compound  space group  system  functional  remark  result
Mg15Co  P-6m2, no. 187  Li on the Mg site (site 5 of 5), substituted fraction x = 1/45  AM05  doubtful: it includes the strain energy of another functional's geometry  substitution energy E_sub 0.08 eV
Cs2PdH6  Fm-3m  -  HSE06  -  polycrystalline longitudinal elastic wave velocity v_l 2.401 km s⁻¹; polycrystalline transverse sound velocity 1.269 km s⁻¹; Debye temperature from elastic constants 154.2 K
SrCa5Pt3Li3  Cm, no. 8  -  PET-OMat-S (machine-learned potential)  -  mean atomic volume 28.5 Å^3/atom
Ba2MgGa4Al3  C222  In substituting for Ga (site 3 of 3), 1 in 12  r2SCAN+rVV10+SOC  -  DOS within ~0.4 eV of E_F 0.293 states/eV per atom
(010) Pd3Te2 surface  Ibam, no. 72  film thickness 5.5 Å  PBEsol  -  DOS within ~0.2 eV of E_F 0.615 states/eV per atom
PtTa2Se6  -  sheet  r2SCAN  -  lattice parameter a 3.401 Å; unit-cell edge length b 19.05 Å; height difference Δz between the highest and lowest atoms 3.868 Å
Mg2CuInS4  I-42m  -  PBEsol  without LO-TO splitting  ω_max(Γ) 352 1/cm
(001) Ba2NiN2 surface  I4/mmm, no. 139  film thickness 18.9 Å  N12-SX  -  electron affinity χ 1.10 eV
Ta2TiC3  P-3m1  neutral Ti-on-Ta antisite (site 1 of 2), 48-atom cell  r2SCAN+SOC  -  DOS within ~0.4 eV of E_F 0.296 states/eV per atom
V6PtNi  Pm-3, no. 200  neutral Ni-on-vanadium antisite, calculated in a cell of 32 atoms  r2SCAN  -  mean outward relaxation of the nearest neighbours around the defect -0.008 Å; maximum atomic displacement in the host lattice 0.069 Å
Zr7NbNi  Fmm2, no. 42  -  HSE06  -  DOS within ~0.4 eV of E_F 1.059 states/eV per atom
(11-20) Ba2AuP surface  R3m, no. 160  film thickness 11.4 Å  LDA  -  IP 3.09 eV